Compound	Symmetry	Functional	Remark	Enthalpy of formation [eV atom⁻¹]
La2Ru2Zn intermetallic	Immm	PBEsol	-	-0.21
YNiZnSi2	I-4m2	LAK	-	-0.60
Mg2Sc2Cu	I4/mmm	OFR2	doubtful: it includes the strain energy of another functional's geometry	-0.13
Ta3VRh4 intermetallic	I4/mmm	r²SCAN	-	-0.46
NiCuSb2	P-3m1	RPA@r2SCAN	-	-0.17
Zn3Ga3SbAs2S3	Cm	r²SCAN	-	-0.62
MnFeAuAl3	I4/mmm	HSE06	doubtful: it relaxed to a cell whose proportions differ from the given one's by over 8%	-0.15
B4N2PAs	P3m1	TM	-	-0.05
IrRh2Al3 intermetallic	P4/mmm	PBEsol	-	-1.04
LiSb3O4Cl2	Amm2	r²SCAN	-	-1.49
IrRh2Al4 intermetallic	Cmmm	PET-OMat-S (machine-learned potential)	-	-0.90
Ba3Cu2AgO6 (barium copper silver oxide)	C2/m	HSE06	-	-1.50